Simulation summary

| Formula | Symmetry | Functional | Remark | Mixing enthalpy with respect to I4/m Sr2TiSnO6 and I4/m Ba2TiSnO6 [meV atom⁻¹] |
|---|---|---|---|---|
| BaSrTiSnO6 | I-4 | PBE+U | doubtful: the cell and its end members may not have kept one structure | 10.55 |